ScIn4AlN6 in C2, neutral N vacancy (next to 3 In and 1 Sc), 36-atom cell, from the pure elements | MACE-MPA-0 (machine-learned potential) | ΔEf 1.48 eV